Calculated properties

- an O vacancy with added 2 F near the interface of Al2O3 on In0.5Ga0.5As(110), 0.3 Å into the amorphous Al2O3 from interface 1, the upper (110) face of In0.5Ga0.5As against Al2O3: HSE (remark: one site in one model; shallow levels aren't counted) equilibrium defect charge state across the full band gap of In0.5Ga0.5As 0.00 e